First-principles data

Within DFT-HSE06, the Fe-In pair (Fe_Ga–In_Ga) in hexagonal GaN (charge +1, spin 2, about Cs symmetry, nucleus: Ga with 4 N at 1.93 to 1.99 Å, 3.16 Å from the atom with the most spin, mean of 2 alike) is found to have an e²qQ/h for ⁶⁹Ga of 15.5 MHz, a quadrupole asymmetry parameter of 0.16, a Voronoi spin population of the atom of 0.008 electrons, a net s-electron spin within the atom's projector augmented-wave sphere of 0.003 electrons and a PAW-sphere p spin population of the atom of 0.004 electrons.